## CsLiCdS2 in I-4m2
r²SCAN results
volume: 26.0 Å³/atom

## Y4Te3S4 in C2/m, +2.4% shear strain between [100] and [010]
BLYP results
calculated smallest direct gap: 1.506 eV

## BeZnSe2 in Cm
PET-MAD-S 1.6+D3(BJ) (machine-learned potential) results
volume: 19.4 Å³/atom

## HfTi2InB in P4/mmm
GGA-PBEsol results
elastic constant C33: 321.6 GPa
elastic constant C44: 73.50 GPa
Poisson's ratio (Hill average): 0.210
longitudinal speed of sound in a polycrystal: 5.755 km/s
transverse speed of sound in a polycrystal: 3.485 km/s
elastic Debye temperature: 447.5 K

## Zr2TaNbGe2 in Immm, +3% biaxial strain in the (001) plane
GGA-PBEsol results
volume: 19.0 Å³/atom

## In2Ga3AlP6 in Pmm2, on the lattice of In2Ga3AlAs6
HSE results
calculated smallest direct gap: 1.416 eV

## alpha-GeTe, at 2 GPa
r²SCAN results
change in volume: -5.485 %

## AgAlS2 in Pna21
MACE-MPA-0 (machine-learned potential) results
energy of formation: -0.77 eV/atom

## TlZnF3 in Pm-3m
GGA-PBEsol results
volume: 13.9 Å³/atom

## In2Ga2NSb3 in Pmm2
PET-OMat-S (machine-learned potential) results
energy of formation: 0.07 eV/atom

## Pb2HgSe2Te in P-3m1
r²SCAN results
energy of formation: -0.40 eV/atom

## BaLa2ZrO6 in R3
HSE results
volume: 16.9 Å³/atom

## Ba2ZrPbO6 in Fm-3m, +1% uniaxial strain along [111], other dimensions held
r²SCAN results
static permittivity: 39.8

## AgCd2AlS4 in I-42m
vdW-DF3-opt1 results
remark: doubtful
hole mass (harmonic mean over directions): 0.653 m_e

## Mn3Pt in R-3m
AM05 results
density of states within about 0.4 eV of the Fermi level: 1.398 states/eV per atom
spin polarisation near the Fermi level: 8.46 %
largest spin moment on one atom: 0.497 μB
measured: Mn3Pt (cubic, Pm-3m): ordered moment = 3 μB (for Mn, 77 K)

## WMoTaC3 in P-6, on the lattice of WMoCrC3
r²SCAN results
density of states within about 0.2 eV of the Fermi level: 0.315 states/eV per atom

## Ba3Sc2O7 in I4/mmm
HSE results
calculated band gap: 0.00 eV

## MgCuGa in P-62m
GGA-PBEsol results
energy of formation: -0.16 eV/atom

## Ba3CaTe4 in Cmmm, +1% biaxial strain in the (001) plane
optB88-vdW results
calculated smallest direct gap: 1.975 eV

## Mg5InGa in P4/mmm
r2SCAN+D3(BJ) results
energy of formation: -0.08 eV/atom

## Sn2Si3C4Ge in P3m1, +1% uniaxial strain along [11-20], other dimensions held
r²SCAN results
remark: without LO-TO splitting
top optical phonon: 813 cm-1

## ScAg2Ga in P4/mmm
HSE results
energy of formation: -0.19 eV/atom

## TaNi6Sn in P4/mmm
HSE results
lowest optical phonon at the zone centre (negative if imaginary): 114.2 cm⁻¹

## ferruccite (NaBF4) in Cmcm
r²SCAN results
energy of formation: -3.18 eV/atom
measured: formation enthalpy = -1844.7 kJ/mol, or -3.1865 eV/atom (298 K)

## WP in P-6m2
rSCAN results
remark: doubtful: it includes the strain energy of another functional's geometry
energy relative to the Pnma structure: -37.28 meV/atom

## BaMgO2 in P4/nmm
rigid-ion Morse (force field) results
remark: doubtful: the cell is unstable against strain in DFT
elastic constant C11: 119.2 GPa
elastic constant C12: 133.7 GPa
elastic constant C13: 30.07 GPa
elastic constant C33: 163.3 GPa
elastic constant C44: 25.26 GPa

## Ga2In5P7 in Imm2
HSE results
highest zone-centre vibration of the computed cell: 365.9 cm⁻¹

## Na2AgAs in Cmcm
evGW0@r2SCAN results
calculated smallest direct gap: 1.069 eV

## Nb3Ti2Mo in Amm2
PET-OMat-S (machine-learned potential) results
energy of formation: -0.01 eV/atom

## Ag2CuSn in Amm2
SG4 results
density of states within about 0.2 eV of the Fermi level: 0.272 states/eV per atom

## L10 VIr in P4/mmm, +5.4% shear strain between [110] and [001]
optB88-vdW results
lowest optical phonon at the zone centre (negative if imaginary): 142.7 cm⁻¹

## Pb3Hg2SeTe4 in R-3m
GGA-PBEsol results
volume: 29.7 Å³/atom